Simulation summary

## A15 Nb3Ga
r2SCAN results
density of states within about 0.4 eV of the Fermi level: 1.188 states/eV per atom

## Ti2W2AlC3 in P3m1, trigonal
PBEsol results
density of states within about 0.4 eV of the Fermi level: 0.292 states/eV per atom

## ordered Ta0.6Nb0.4C in C2/m, monoclinic
r2SCAN results
density of states within about 0.4 eV of the Fermi level: 0.325 states/eV per atom

## Li2ZnGe in F-43m, cubic, In-for-Zn substitution, 1/8 substitution
PBEsol results
remark: doubtful
density of states within about 0.4 eV of the Fermi level: 0.159 states/eV per atom